{"compound": "monoclinic CaPb₂SnTe₃S", "space_group": "Pm", "method": "HSE06 hybrid DFT", "remark": "doubtful: it includes the strain energy of another functional's geometry", "formation energy [eV/atom]": -0.76}
{"compound": "monoclinic Zr₃Nb₂C₄", "space_group": "C2/m", "method": "MS-B86bl", "remark": "doubtful: it includes the strain energy of another functional's geometry", "formation energy [eV/atom]": -0.82}